Computed values

orthorhombic Rb₄KH₅ [Immm, no. 71]; r2SCAN+rVV10; Bader partial charge averaged over Rb sites 0.77 e; Bader partial charge averaged over K sites 0.79 e; Bader partial charge averaged over H sites -0.77 e
monoclinic FeNb₂VSe₁₀ [Pm, no. 6]; r2SCAN+rVV10; Bader partial charge averaged over Fe sites 0.97 e; Bader partial charge averaged over Nb sites 1.65 e; Bader partial charge averaged over V sites 1.39 e; Bader partial charge averaged over Se sites -0.57 e
Ti5AgSn3 [P63/mcm]; r2SCAN meta-GGA; Bader partial charge averaged over Ti sites 1.07 e; Bader partial charge averaged over Ag sites -0.83 e; Bader partial charge averaged over Sn sites -1.50 e
LaScPd [P4/nmm]; r2SCAN meta-GGA; Bader partial charge averaged over La sites 0.99 e; Bader partial charge averaged over Sc sites 1.42 e; Bader partial charge averaged over Pd sites -2.41 e
tetragonal Y₂Pt₄AlSn₃ [P4̄m2, no. 115]; r2SCAN meta-GGA; Bader partial charge averaged over Y sites 1.80 e; Bader partial charge averaged over Pt sites -1.70 e; Bader partial charge averaged over Al sites 1.79 e; Bader partial charge averaged over Sn sites 0.46 e
monoclinic Sr₆P₂NCl₃ [C2/m, no. 12]; r2SCAN+rVV10; Bader partial charge averaged over Sr sites 1.45 e; Bader partial charge averaged over P sites -2.01 e; Bader partial charge averaged over N sites -2.03 e; Bader partial charge averaged over Cl sites -0.89 e
monoclinic Pb₄MnSb₆S₁₄ [P2₁/c, no. 14]; r2SCAN meta-GGA; Bader partial charge averaged over Pb sites 1.13 e; Bader partial charge averaged over Mn sites 1.28 e; Bader partial charge averaged over Sb sites 1.24 e; Bader partial charge averaged over S sites -0.94 e
orthorhombic Ca₂Sb₂O₅ [Pnma, no. 62]; r2SCAN meta-GGA; Bader partial charge averaged over Ca sites 1.63 e; Bader partial charge averaged over Sb sites 1.79 e; Bader partial charge averaged over O sites -1.37 e
Sc4Pd2Zn [R-3m]; r2SCAN meta-GGA; Bader partial charge averaged over Sc sites 1.48 e; Bader partial charge averaged over Pd sites -2.43 e; Bader partial charge averaged over Zn sites -1.06 e
Rh3Tl2S2 [R-3m]; r2SCAN meta-GGA; Bader partial charge averaged over Rh sites 0.02 e; Bader partial charge averaged over Tl sites 0.52 e; Bader partial charge averaged over S sites -0.56 e
trigonal BiRh₂Te₃ [P3̄m1, no. 164]; r2SCAN+rVV10; Bader partial charge averaged over Bi sites 0.64 e; Bader partial charge averaged over Rh sites -0.33 e; Bader partial charge averaged over Te sites 0.00 e
tetragonal CoCu₃Be₄ [P4/mmm, no. 123]; r2SCAN meta-GGA; Bader partial charge averaged over Co sites -2.16 e; Bader partial charge averaged over Cu sites -1.26 e; Bader partial charge averaged over Be sites 1.48 e
rhombohedral KIn₃Cr₂O₈(OH)₆ [R3̄m, no. 166]; r2SCAN meta-GGA; Bader partial charge averaged over K sites 0.89 e; Bader partial charge averaged over In sites 2.06 e; Bader partial charge averaged over Cr sites 2.20 e; Bader partial charge averaged over O sites -1.08 e; Bader partial charge averaged over H sites 0.61 e
tetragonal Zr₅Ru [P4/mmm, no. 123]; r2SCAN meta-GGA; Bader partial charge averaged over Zr sites 0.35 e; Bader partial charge averaged over Ru sites -1.75 e
monoclinic Ta₁₂MoO₃₃ [C2, no. 5]; r2SCAN meta-GGA; Bader partial charge averaged over Ta sites 3.05 e; Bader partial charge averaged over Mo sites 2.78 e; Bader partial charge averaged over O sites -1.19 e
Au2MnGe [Pmma]; r2SCAN meta-GGA; Bader partial charge averaged over Au sites -0.56 e; Bader partial charge averaged over Mn sites 0.99 e; Bader partial charge averaged over Ge sites 0.14 e